{"formula": "NiAs-type scandium monotelluride", "case": "(112̄0)-oriented surface, 6.1 Å thick layer", "xc": "r2SCAN meta-GGA", "density of states within about 0.2 eV of the Fermi level [states/eV per atom]": 0.698}
{"formula": "Ba₂Pd₆SiAs", "sg": "R3̄m", "xc": "r2SCAN meta-GGA", "density of states within about 0.2 eV of the Fermi level [states/eV per atom]": 0.403}
{"formula": "Zr₂N", "sg": "I4₁/amd", "case": "(101)-oriented surface, 8.1 Å thick layer", "xc": "r2SCAN meta-GGA", "density of states within about 0.2 eV of the Fermi level [states/eV per atom]": 0.944}
{"formula": "HfAu2Al", "sg": "P63/mmc", "case": "(10-10) surface, 7.6 Å film", "xc": "HSE06 hybrid DFT", "remark": "doubtful", "density of states within about 0.2 eV of the Fermi level [states/eV per atom]": 0.424}
{"formula": "Fe₃Sn", "sg": "P6₃/mmc", "case": "(101̄0)-oriented surface, 9.3 Å thick layer", "xc": "GGA-PBEsol", "density of states within about 0.2 eV of the Fermi level [states/eV per atom]": 0.783, "spin polarisation near the Fermi level [%]": -11.45, "largest spin moment on one atom [μB]": 2.449}
{"formula": "TaWN", "sg": "P31m", "xc": "GGA-PBEsol", "density of states within about 0.2 eV of the Fermi level [states/eV per atom]": 0.506, "shear modulus (Hill average) [GPa]": 145.6, "Young's modulus (Hill average) [GPa]": 380.0, "elastic constant C11 [GPa]": 500.3, "elastic constant C12 [GPa]": 205.0, "elastic constant C13 [GPa]": 265.6}
{"formula": "TiNbCN", "sg": "I41md", "case": "(110) surface, 4.6 Å film", "xc": "BEEF-vdW", "density of states within about 0.2 eV of the Fermi level [states/eV per atom]": 0.534}
{"formula": "Sc₄C₂SbTe", "sg": "P6̄m2", "case": "(112̄0)-oriented surface, 8.6 Å thick layer", "xc": "r2SCAN meta-GGA", "density of states within about 0.2 eV of the Fermi level [states/eV per atom]": 0.146}
{"formula": "Sb₃Te₂", "sg": "R3̄m", "case": "(101̄1)-oriented surface, 10.9 Å thick layer", "xc": "SCAN+rVV10", "density of states within about 0.2 eV of the Fermi level [states/eV per atom]": 0.296}
{"formula": "YNiSiN", "sg": "P4/nmm", "xc": "HSE06 hybrid DFT", "density of states within about 0.2 eV of the Fermi level [states/eV per atom]": 0.277}
{"formula": "Pd3In", "sg": "P63/mmc", "case": "(0001) surface, 11.3 Å film", "xc": "r2SCAN+rVV10", "remark": "doubtful", "density of states within about 0.2 eV of the Fermi level [states/eV per atom]": 0.692}
{"formula": "Y₂HfN₃", "sg": "P3̄m1", "xc": "TM", "density of states within about 0.2 eV of the Fermi level [states/eV per atom]": 0.184}
{"formula": "RuO3", "sg": "P6322", "case": "(11-20) surface, 9.4 Å film", "xc": "HSE06 hybrid DFT", "density of states within about 0.2 eV of the Fermi level [states/eV per atom]": 0.293}
{"formula": "V₃AsN", "sg": "Cmcm", "xc": "GGA-PBEsol", "density of states within about 0.2 eV of the Fermi level [states/eV per atom]": 0.899}
{"formula": "PtPd₈Sn₂", "sg": "Immm", "case": "(001)-oriented surface, 11.8 Å thick layer", "xc": "HSE06 hybrid DFT", "density of states within about 0.2 eV of the Fermi level [states/eV per atom]": 0.311}
{"formula": "cerium disilicide", "sg": "I4₁/amd", "case": "(110)-oriented surface, 7.1 Å thick layer", "xc": "GGA-PBEsol", "remark": "doubtful: the average over energy may be far from the value at the Fermi level itself, and can even change the other way", "density of states within about 0.2 eV of the Fermi level [states/eV per atom]": 2.113}